Calculated properties

tetragonal AgGaGeSe4 (space group No. 82), hole transport by r2SCAN+SOC → highest power factor over relaxation time (300 K) 43 ×10¹⁰ W/(m K² s), highest power factor over relaxation time (600 K) 54 ×10¹⁰ W/(m K² s), highest power factor over relaxation time (900 K) 54 ×10¹⁰ W/(m K² s)